First-principles data

According to DD-RSH-CAM, a platinum interstitial in ordered Hf$_{0.5}$Zr$_{0.5}$O$_{2}$ [Cmmm, #65] (remark: a further charge may be stable; a lower state may be missing; the carriers may be the host's own; a charge may not be stable; this method missed its lab check) has a lowest stable charge state q of -4 e.
According to rev-vdW-DF2, an ordered monolayer of the phosphonic acid C7H9O3P (R-PO(OH)2 → RPO3H* + ½ H2, R = benzyl) on clean Rh(111) (4.6 molecules per nm², 2 per cell) (remark: this kind of calculation missed its lab check; such changes were mostly too negative) has an overlayer-induced change in work function ΔW of -1.87 eV.
According to r²SCAN with semicore states, an O atom (bonded to 3 Ga at 1.85 to 2.04 Å) in amorphous indium-gallium oxide (1:1 In:Ga) (defect-free, quenched sample 7) (remark: such values missed their lab check; a learned potential made the glass) has a ¹⁷O QCC (C_Q) of 4.65 MHz.
According to RPBE//r²SCAN+rVV10, the reaction O-VCl3* + NH3 → O-VCl2(NH2)* + HCl (co-reactant's ligand exchange; following O-H* + VCl4 → O-VCl3* + HCl; the grafted V is bonded to one O and one OH of the surface) on hydroxylated (101) surface of α-cristobalite SiO$_{2}$, 4.9 OH nm⁻², all single silanols (1.63 nm² cell) (remark: r2SCAN+rVV10 missed its lab check on barriers; a lower path may exist) has an activation barrier relative to the adsorbed state of 1.80 eV, an E$_{TS}$ relative to separated reactants of 0.77 eV, a reverse activation barrier measured from the adsorbed final state of 0.27 eV and an energetic span of the reaction path, desorption included (largest rise from any state to a later one) of 1.80 eV.
According to LAK on r²SCAN geometries, a Ga atom (bonded to 4 O; 3.62 Å from the defect) at interstitial H (charge +1; as a hydroxyl; nearest metals Ga at 2.4 Å, Zn at 2.5 Å, Zn at 2.5 Å, Zn at 2.7 Å and Zn at 2.7 Å) in amorphous gallium-zinc oxide (1:2 Ga:Zn) (remark: such values missed their lab check; a learned potential made the glass; includes a lasting rearrangement of the glass) has a C_Q (e²qQ/h) of ⁷¹Ga of -21.1 MHz.
At the rev-vdW-DF2 level, *CH$_{3}$CCHCCH$_{2}$ → *CH$_{3}$CCHCCH + *H on NiAl(100) (Al-terminated) (remark: this method missed its lab check) shows an activation energy from the adsorbed reactant of 1.06 eV.
According to PBEsol on HSE06 geometries, substitutional chromium on the tin site in cassiterite (tin dioxide) (charge -1, spin 3/2, about D2h symmetry, nucleus: Sn with 6 O at 2.03 to 2.09 Å, 3.68 Å from the atom with the most spin, mean of 4 alike) (remark: not a gapped ground state in this method) has a N↑ − N↓ in the atom's Voronoi cell of 0.005 electrons.
At the PBEsol level, the complex formed by substitutional carbon on the boron site and substitutional silicon on the boron site in h-boron nitride [P6$_{3}$/mmc, #194] (at the measured lattice, charge +1, C1 symmetry) shows an interatomic distance d_C–N from the defect C, averaged over 3 adjacent N atoms of 1.364 Å.
At the BEEF-vdW on rev-vdW-DF2 geometries level, an ordered monolayer of the amine C12H27N (R-NH2 → RNH2*, R = dodecyl) on clean Re(0001) (5.08 molecules per nm², 1 per cell) (remark: this kind of calculation missed its lab check; such changes were mostly too negative) shows an overlayer-induced change in work function ΔW of -3.03 eV.
At the rev-vdW-DF2 on r²SCAN+rVV10 geometries level, the reaction Si-C + HBr → Si-Br + H-C of one molecule with one Si-C bond in amorphous silicon oxycarbide with 9% C and no H (modelled as Si42C10O64) (at one 1.89 Å bond picked as typical, with the attacked Si bonded to 2 O and 2 C, and the leaving C to 4 Si at angles of 82°, 112° and 120° to the bond) (remark: barely checked against measurements; the glass is a bond-switching model; probably about 0.2 eV too low, to judge by coupled cluster on molecules) shows a barrier height ΔE‡ relative to the infinitely separated molecule and glass of 2.94 eV and an E$_{act}$ with respect to the molecule's most favorable state next to the bond of 3.37 eV.
According to RPBE//r²SCAN+rVV10, the ligand transfer F* + SnCl4 → Cl* + SnFCl3, which hands Cl to the added Zr atom (originally bonded to 6 F) on β-ZrF$_{4}$(100) with one extra ZrF$_{4}$ unit (1.54 nm² cell) (remark: not checked against measurements) has a pre-reaction adsorption energy, negative for a bound state of 1.31 eV, a reaction energy from the separated reactants to the separated products of 0.67 eV, a ΔE from separated reactants to adsorbed products, prior to desorption of 0.93 eV and an energy of the desorbed gaseous product relative to its adsorbed state of -0.25 eV.
At the HSE06 on r²SCAN geometries level, InGaZnO$_{4}$ (R3m) containing 3.1×10²¹ cm⁻³ of Ge_Zn defects (25% of Zn sites) (crystal with Ga and Zn in separate layers, periodic array of neutral dopants, at the undoped r2SCAN lattice, site symmetry m, no spin-orbit coupling) (remark: not checked against measurements; the host is distorted throughout the cell; one dopant per cell can't show mixed charge states) shows a number of free carriers per dopant atom in the host bands of 0.00.
At the HSE06 level, substitutional iridium on the zinc site in wurtzite zinc oxide (charge +2, spin 1/2, about Cs symmetry, nucleus: Ir with 5 O at 1.92 to 2.07 Å, part of the defect and with the most spin) (remark: sensitive to the k-mesh) shows a N↑ − N↓ in the atom's Voronoi cell of 0.640 electrons, a s-projected spin magnetization within the atom's PAW sphere of 0.050 electrons, a p-orbital spin population in the atom's PAW sphere of 0.013 electrons, an atomic d spin population ρ$_{d}$ (PAW sphere) of 0.581 electrons and a N$_{f}$↑ − N$_{f}$↓ in the atom's PAW sphere of 0.001 electrons.
According to HSE06, an aluminum interstitial in clausthalite (lead selenide) (with the pure elements as reservoirs) (remark: a lower state may be missing; not checked against measurements) has a formation energy with the Fermi level at midgap of 0.04 eV, a q minimizing the formation energy E$_{f}$(q) at E$_{F}$ = E$_{g}$/2 above the VBM of 3 e and a formation energy in the +3 charge state with the Fermi level at the valence band maximum of -1.04 eV.
At the r²SCAN with a full core hole level, an O atom (of a hydroxyl; neighbours Zn at 2.05 Å (which has 5 O), Zn at 2.06 Å (4 O), In at 2.37 Å (5 O); H at 0.966 Å; 0.97 Å from the defect) at interstitial H (charge +1; as a hydroxyl; nearest metals Zn at 2.5 Å, Zn at 2.6 Å, In at 2.8 Å, Zn at 2.8 Å and Zn at 2.9 Å) in amorphous 1:1:2 indium-gallium-zinc oxide (1 eV broadening, energy scale calibrated to ZnO's measured peak) (remark: not checked against measurements; a learned potential made the glass) shows an oxygen K-edge photoabsorption cross section at peak 1 of 3 of 1.05 Mb, an O K-edge XAS peak cross-section (peak 2 of 3) of 1.03 Mb and an oxygen K-edge X-ray absorption cross section at peak 3 of 3 of 0.38 Mb.
According to HSE06, the complex formed by substitutional fluorine on the oxygen site and substitutional silicon on the hafnium site in ferroelectric orthorhombic hafnium oxide (charge 0, spin 1/2, on the O site with 3 Hf at a mean 2.10 Å, about C1 symmetry, nucleus: O with 3 Hf at 2.06 to 2.11 Å, 3.0 Å from the atom with the most spin) (remark: this charge is never the stable one; the electron may be partly the host's own) has an isotropic ¹⁷O HFCC of -29.1 MHz, an anisotropic ¹⁷O hyperfine coupling constant b (A∥ = a + 2b) of -3.71 MHz, a ¹⁷O quadrupole coupling constant of 1.53 MHz, an EFG asymmetry parameter η of 0.51, a N↑ − N↓ in the atom's Voronoi cell of 0.049 electrons and a s-projected spin magnetization within the atom's PAW sphere of 0.003 electrons.
According to r²SCAN with HSE06 band edges, substitutional tungsten on the lanthanum site in rhombohedral lanthanum aluminate (remark: a charge may not be stable) has a lowest stable charge state q of -2 e.
According to r²SCAN on r²SCAN+rVV10 geometries, a surface Mo atom (bonded to H and 10 Mo; level with the adsorbate-free surface's top heavy atom; one of 2 alike) beside reacted SiH3Cl (split into SiH2 (on Mo), H (on Mo) and Cl (on Mo)) on bare Mo(110) (coverage 0.89 per nm²) (remark: other products may be lower) has a ground-state QTAIM charge of Mo of 0.13 e, a net Bader charge of the core-ionized molybdenum atom, core-hole charge included of -0.32 e and a highest minus lowest initial-state Mo 3d5/2 core-level shift (CLS) among like atoms of 0.06 eV.
At the PBEsol on HSE06 geometries level, the complex formed by substitutional hafnium on the aluminum site and substitutional magnesium on the aluminum site in wurtzite aluminum nitride (charge -1, spin 1/2, about Cs symmetry, nucleus: Al with 4 N at 1.87 to 1.91 Å, 3.25 Å from the atom with the most spin) shows a ²⁷Al C$_{Q}$ of 3.05 MHz and a N↑ − N↓ in the atom's Voronoi cell of 0.013 electrons.
According to HSE06 on r²SCAN geometries, an O atom (bonded to 1 Ga and 2 Zn; 3.25 Å from the defect) at an O vacancy holding two H (charge +2; as one H on metal and a hydroxyl; the missing O was bonded to 1 In and 2 Ga; nearest metals Ga at 1.9 Å, In at 1.9 Å, Ga at 3.1 Å, Ga at 3.2 Å and Ga at 3.6 Å) in amorphous 2:3:1 indium-gallium-zinc oxide (remark: such values missed their lab check; a learned potential made the glass; includes a lasting rearrangement of the glass) has a ¹⁷O QCC (C_Q) of 4.23 MHz.
According to HSE06, Li on Ga's site next to Zn on Ga's site in wurtzite GaN [P63mc] (charge -1, spin 1, about Cs symmetry, nucleus: N with 2 Ga at 1.92 Å, 1 Zn at 2.00 Å and 1 Li at 2.19 Å, 3.56 Å from the atom with the most spin) has a ¹⁴N Fermi contact hyperfine constant of 12.7 MHz, a dipolar hyperfine coupling T of ¹⁴N (A∥ = A$_{iso}$ + 2T) of 17.6 MHz, a ¹⁴N quadrupole coupling constant e²qQ/h of 4.62 MHz, an EFG asymmetry parameter η of 0.22, a N↑ − N↓ in the atom's Voronoi cell of 0.769 electrons and a s-projected spin magnetization within the atom's PAW sphere of 0.019 electrons.
According to HSE06-D3(BJ)//r²SCAN+rVV10, the reaction O-H* + O-Co(C5H5)* → (O)2Co* + CpH (later ligand exchange; following O-H* + CoCp2 → O-Co(C5H5)* + CpH; the grafted Co is bonded to one O and two OH of the surface) on hydroxylated α-Al$_{2}$O$_{3}$(0001) with 15.3 bridging OH/nm² (1.37 nm² cell) (remark: not checked against measurements; its electronic state is in doubt; the initial surface has a lower form; the reference surface isn't in its lowest form; the surface rearranged as it relaxed) has a reaction energy to separated products at the most favourable site found of 1.28 eV.
According to r²SCAN+rVV10, the reaction O-H* + AlMe2(OiPr) → O-AlMe(OiPr)* + CH4 (first ligand exchange) on Si(100)-(2×1) fully terminated by H–Si–Si–OH dimers, all oriented the same way along the row (1.18 nm² cell) has a change in the slab's outward dipole per supercell on going from the initial surface to the saddle point of 0.05 e Å, a Hirshfeld atomic charge q of the H reaction center at the transition state of 0.10 e, a Hirshfeld atomic charge q of the Al reaction center at the transition state of 0.50 e, a Hirshfeld atomic charge q of the C reaction center at the transition state of -0.22 e and an outward dipole moment change Δμ per cell after the reaction step, relative to the surface before it, excluding any gas-phase product of 0.20 e Å.
According to harmonic transition-state theory on r²SCAN+rVV10//rev-vdW-DF2, the elementary step IrCl(CO)$_{3}$* → Ir(CO)$_{3}$* + Cl* on the Ir-precovered (19.1 per nm²) Si-terminated IrSi(011) surface, axes b < a < c (1.57 nm² cell) (remark: the same calculation in rev-vdW-DF2 missed its lab check on clean surfaces' barriers; an adsorbed state may be short-lived; it may split as it lands; may be too fast, as any rise to the separated fragments isn't counted) has a log₁₀ of the forward rate constant k$_{f}$ (s⁻¹) at 200 °C of 12.3, a log₁₀ of the forward rate constant k$_{f}$ (s⁻¹) at 300 °C of 12.2 and a log₁₀ of the forward rate constant k$_{f}$ (s⁻¹) at 400 °C of 12.1.